cyclo[CH2CH2CH2CH2CHCH]* → cyclo[CH2CH2CH2CHCHCH]* + H* on W(110) by optB88-vdW//rev-vdW-DF2 (remark: not checked against measurements) → reaction energy relative to isolated adsorbed species, without coadsorbate interactions -0.42 eV
clean TiN(100), reaction Ru(C6H6)(chd) → Ru(chd)* + C6H6* (Ru(C6H6)(chd) = (benzene)(1,3-cyclohexadiene)ruthenium) at a full inhibitor layer of aniline (bound by aniline → C6H6N* + ½ H2; 4.5 per nm²), less one molecule per cell,, 1.78 nm² cell by optB88-vdW//r2SCAN+rVV10 (remark: not checked against measurements) → final-state energy with products adsorbed, relative to reactants at infinite separation -0.07 eV
reaction H2* + F* → HF* + H* on Al-terminated γ-TiAl(110) by optB88-vdW//rev-vdW-DF2 (remark: not checked against measurements) → reaction energy relative to isolated adsorbed species, without coadsorbate interactions 0.81 eV
the reaction CHCHCCCHCHCC* → CCCHCHCC* + C2H2* on Al/Ir-terminated IrAl(110) by RPBE//rev-vdW-DF2 (remark: not checked against measurements) → reaction energy relative to isolated adsorbed species, without coadsorbate interactions 0.05 eV